Computed values

formula	symmetry	case	method	remark	result
I2 adsorbed on Al-terminated γ-TiAl(110)	-	-	RPBE//rev-vdW-DF2	the same calculation in rev-vdW-DF2 missed its lab check	adsorption energy (negative if bound) -0.90 eV; formation energy (against HI(g) and H2(g)) -0.83 eV
Si(110) surface with all other sites capped by H	-	loss peak (mostly the Si-H stretch of SiH bonded to three Si) in the infrared difference spectrum (after less before, reacting groups only, field normal to the surface, 20 cm-1 line width) of the step SiH2Cl2(g) → SiHCl2* + H* (at two bonded surface atoms (bare Si and bare Si)), 1.3 nm² cell	r2SCAN+rVV10	not checked against measurements; this method's intensities are noisy on Si and Ge, and weak ones by twofold or more; the product may have lower forms	infrared intensity lost (per cell, as that of one line of the same height) 17 km/mol
ZrSi	Cmcm	0.2 at.% excess Si	PBEsol + dilute-defect thermodynamics	the same calculation in r2SCAN missed its lab check on diffusion in compounds	effective activation energy at 300 °C of diffusion by the Si vacancy, formation plus migration (along c) 4.64 eV; effective activation energy at 300 °C of diffusion by the Zr antisite-vacancy pair, formation plus migration (along c) 12.83 eV; effective activation energy at 300 °C of diffusion by the divacancy, formation plus migration (along c) 6.18 eV; effective activation energy at 300 °C of diffusion by the Si interstitial, formation plus migration (along c) 4.95 eV
B2 RuAl	-	averaged over orientations, single crystal with fully diffuse surfaces	r2SCAN + SOC + a Boltzmann size-effect model	not checked against measurements; its bulk resistivity comes from a calculation that missed its lab check	thin-film resistivity at 295 K (5 nm thick) 12.7 μΩ cm; thin-film resistivity at 295 K (10 nm thick) 9.83 μΩ cm; thin-film resistivity at 295 K (20 nm thick) 8.32 μΩ cm; thin-film resistivity at 295 K (50 nm thick) 7.45 μΩ cm
tetragonal (P42/nmc) HfO₂ doped with 6.25 at.% Ti (cation basis)	-	clamped to the polar phase's (001) plane at -3% biaxial strain, in its own lowest orientation, one quasi-random Hf30Ti2O64 cell	r2SCAN+rVV10	the tetragonal cell is distorted, and is tetragonal only on average	volume per cation site 32.38 Å³; mean in-plane stress (positive if tensile) -11.1 GPa
WO₃	P2₁/c	tungsten-site magnesium (Mg(W)), with the pure elements as reservoirs	rev-vdW-DF2 with HSE06 band edges	not checked against measurements	formation energy with Fermi level in mid gap 5.54 eV; most stable charge with Fermi level in mid gap -1 e
the gas-phase dissociative ionization e⁻ + HCS → CS⁺ + H + 2 e⁻	-	-	CCSD(T)//ωB97X-D3(BJ)	not checked against measurements	thermochemical threshold energy at 0 K 13.44 eV
initially clean w-ZnO(101̄0) after exchanging 0.7 O per nm² for 2 F each	-	reaction O(surface) + 2 HF(g) → 2 F(surface) + H2O(g), 1.34 nm² cell	RPBE//r2SCAN+rVV10	not checked against measurements	mean reaction energy (from zero up to this coverage) -1.36 eV
InGaZnO₄ with an amorphous structure	-	O atom (bonded to 2 In, 1 Ga and 1 Zn; 3.63 Å from the defect) at interstitial H (charge +1; as a hydroxyl; nearest metals Zn at 2.5 Å, Ga at 2.5 Å, In at 2.6 Å, In at 3.4 Å and In at 3.4 Å)	LAK on r2SCAN geometries	such values missed their lab check; a learned potential made the glass	quadrupole coupling C_Q of ¹⁷O 2.82 MHz
aqueous Ge–H oxidation of Ge, modeled by the cluster GeH(GeH₃)(OH)-H, with HO₂⁻ as the oxidizing agent	-	3 further explicit waters, etchant at 1 mol/L, multistep oxidation	ωB97M-V/C-PCM//B3LYP-D4	this method missed its lab check; probably too high, as this functional overestimates saddles with a long O-O bond; ωB97M-V's barriers for Ge and SiGe are far above those from measured etch rates	Gibbs energy barrier at 25 °C (largest rise from the reactants or any minimum reached first) 109.1 kJ/mol; log10 of the Eyring rate per bond in s⁻¹ (25 °C, 1 mol/L of etchant) -6.3
bare (0001)-oriented β-Si₃N₄ surface	-	surface N atom (bonded to H and 2 Si; 0.3 Å below the adsorbate-free surface's top heavy atom) beside reacted H2O (split into OH (on Si) and H (on N)), coverage 0.67 per nm²	r2SCAN+rVV10	the surface is metastable, as it has a lower form; other products may be lower	bond length N-H 1.01 Å; bond length N-Si 1.71 Å
a-SiO₂ with an OH site density of 4.1 sites/nm²	-	reaction C3H9Si* + NH3 → C3H11NSi + H* at a full inhibitor layer of (dimethylamino)trimethylsilane (bound by SiMe3(NMe2) + H* → SiC3H9* + C2H7N; 2.8 per nm²), 1.45 nm² cell, gas at 10 Pa	transition-state theory on r2SCAN+rVV10	this method missed its lab check on layers' densities and losses; one patch of a glass that a learned potential made; the slab has a lower form	log10 of the rate constant of desorption of the gaseous product in s⁻¹ (250 °C) 11.1; log10 of the reaction probability per collision (250 °C) -14.0
polar orthorhombic (Pca21) ZrO2 with Ti on 6.25% of the cation sites	-	stress-free, one quasi-random Zr30Ti2O64 cell	PBEsol	not checked against measurements	mean optical permittivity 5.65
gaseous [Mg(NCO)2]2	-	-	PBE0-D3(BJ)	-	dipole moment 0.01 D; HOMO energy -8.12 eV; calculated HOMO-LUMO gap 6.32 eV; zero-point energy 146.9 kJ/mol; standard entropy at 298 K 530 J/(mol K); harmonic wavenumber of the strongest infrared band 2355 cm-1
the (21-34) twin boundary in hcp Ru	-	-	LAK + Landauer transport	the same calculation in r2SCAN missed its lab check	specific resistance 0.635 fΩ m²; mean electron reflection probability 52.2 %; Landauer conductance per area 0.8228 ×10¹⁵ S/m²
trisilylamine adsorbed on bare CoSi2(111), ending in a Si-Co-Si trilayer	-	coverage 0.91 per nm², reacted: split into Si3NH7 (on Co and Si), H (on Co) and H (on Co and Si), 2 Si-H bonds opened	rev-vdW-DF2	not checked against measurements; other products may be lower	reactive adsorption energy from the gas (negative if exothermic) -3.11 eV